Q: What does r2SCAN give for In₅RhHo (P4/mmm)?
A: The plasma frequency is 5.0 eV, the ⟨v_F²⟩^(1/2) is 0.83 ×10⁶ m/s, the ω_log is 11 meV, the coupling-weighted RMS phonon energy is 13 meV, the λ⟨ω²⟩ is 49 meV² and the phonon energy ħω where cumulative λ(ω) reaches λ/2 is 11 meV.

Task: estimate the r2SCAN result for Zr₂CN (P4/mmm).
Answer: a-axis plasma energy 6.0 eV and ω_p (E ∥ c) 6.4 eV

Task: estimate the PBEsol with spin–orbit coupling result for Y₅SbP₄ (R3̄m).
Answer: a-axis plasma energy 3.0 eV and ω_p (E ∥ c) 1.1 eV

Q: What does r2SCAN give for α-V₃S?
A: The a-axis plasma energy is 1.7 eV and the ω_p (E ∥ c) is 2.4 eV.

Q: What does r2SCAN give for Al₂Mg (I4₁/amd)?
A: The a-axis plasma energy is 9.1 eV and the ω_p (E ∥ c) is 8.5 eV.

Task: estimate the r2SCAN result for MoCoB (Pnma).
Answer: a-axis plasma energy 1.6 eV, plasma energy ħω_p in the b direction 2.2 eV and ω_p (E ∥ c) 1.8 eV

Q: What does r2SCAN give for Hf₃B₄ (Immm)?
A: The plasma frequency is 4.4 eV, the ⟨v_F²⟩^(1/2) is 0.61 ×10⁶ m/s, the ω_log is 31 meV, the coupling-weighted RMS phonon energy is 46 meV, the λ⟨ω²⟩ is 530 meV² and the phonon energy ħω where cumulative λ(ω) reaches λ/2 is 21 meV.

Task: estimate the r2SCAN result for A15 W₃Si (Pm3̄n).
Answer: plasma frequency 6.0 eV, ⟨v_F²⟩^(1/2) 0.74 ×10⁶ m/s, DOS at E_F summed over both spin channels 0.38 per eV per atom, electron-phonon interaction constant λ_el-ph 0.46, transport e-ph coupling strength (λ_tr) 0.45 and phonon energy ħω where cumulative λ_tr(ω) reaches λ_tr/2 17 meV

Q: What does r2SCAN give for Pd₄Sr₃Ge₄ (Immm)?
A: The a-axis plasma energy is 4.8 eV, the plasma energy ħω_p in the b direction is 4.0 eV and the ω_p (E ∥ c) is 2.4 eV.

Task: estimate the r2SCAN result for Ga₃Er (Pm3̄m).
Answer: plasma frequency 7.4 eV, ⟨v_F²⟩^(1/2) 0.94 ×10⁶ m/s, ω_log 12 meV, coupling-weighted RMS phonon energy 14 meV, λ⟨ω²⟩ 140 meV² and phonon energy ħω where cumulative λ(ω) reaches λ/2 12 meV

Q: What does r2SCAN give for Al₂LaGe₂ (P3̄m1)?
A: The a-axis plasma energy is 5.2 eV and the ω_p (E ∥ c) is 1.9 eV.

Q: What does r2SCAN give for PbAgHo (P6₃mc)?
A: The plasma frequency is 2.0 eV, the ⟨v_F²⟩^(1/2) is 0.54 ×10⁶ m/s, the ω_log is 8.7 meV, the coupling-weighted RMS phonon energy is 10 meV, the λ⟨ω²⟩ is 11 meV² and the phonon energy ħω where cumulative λ(ω) reaches λ/2 is 8.6 meV.

Task: estimate the r2SCAN result for Sm₂Li₂Ge₃ (Cmcm).
Answer: plasma frequency 2.1 eV, ⟨v_F²⟩^(1/2) 0.42 ×10⁶ m/s, ω_log 15 meV, coupling-weighted RMS phonon energy 19 meV, λ⟨ω²⟩ 92 meV² and phonon energy ħω where cumulative λ(ω) reaches λ/2 15 meV

Q: What does PBEsol with spin–orbit coupling give for CuInSn (F-43m)?
A: The plasma frequency is 7.6 eV, the ⟨v_F²⟩^(1/2) is 1.15 ×10⁶ m/s, the DOS at E_F summed over both spin channels is 0.35 per eV per atom, the electron-phonon interaction constant λ_el-ph is 0.39, the transport e-ph coupling strength (λ_tr) is 0.38 and the phonon energy ħω where cumulative λ_tr(ω) reaches λ_tr/2 is 12 meV.

Task: estimate the PBEsol result for monoclinic Ni₄B₃.
Answer: plasma frequency 2.9 eV, ⟨v_F²⟩^(1/2) 0.25 ×10⁶ m/s, ω_log 27 meV, coupling-weighted RMS phonon energy 38 meV, λ⟨ω²⟩ 450 meV² and phonon energy ħω where cumulative λ(ω) reaches λ/2 26 meV

Task: estimate the r2SCAN result for Ga₄MgYb (P6̄m2).
Answer: a-axis plasma energy 3.4 eV and ω_p (E ∥ c) 2.1 eV